First-principles data

* Ti₃SiC₂ (P6₃/mmc, no. 194), Bi diffusion by exchange with a vacancy, substitutional on the Si site, paired with V_Si: optB86b-vdW on r2SCAN geometries (remark: the same calculation in r2SCAN missed its lab check; diffusion in real samples may be far faster) activation energy of diffusion with equilibrium vacancies (against bulk Si) 2.97 eV
* Nb₄N₃ (I4/mmm, no. 139), Au diffusion by exchange with a vacancy, at a Nb lattice site with a paired Nb vacancy, rich limits bounded by the pure elements or by spontaneously forming vacancies, no competing compounds included: optB86b-vdW on r2SCAN geometries (remark: the same calculation in r2SCAN missed its lab check; diffusion in real samples may be far faster) activation energy of diffusion with equilibrium vacancies (Nb-rich) 5.10 eV, activation energy of diffusion with equilibrium vacancies (N-rich) 3.09 eV